Crystal & Symmetry & Method & Remark & Energy of mixing from Cr4Ru and Cr4Fe in the I4/m structure [meV/atom] \\
\hline
Ru$_2$FeCr$_{12}$ & #87 & TM & doubtful: it includes the strain energy of another functional's geometry & 0.386 \\